DFT results

LuNi2B2C [I4/mmm] by PBE → ΔHf -0.5 eV/atom
GeN4Si2 [Imma] by PET-MAD-S 1.6 (machine-learned potential) → ΔHf -0.7 eV/atom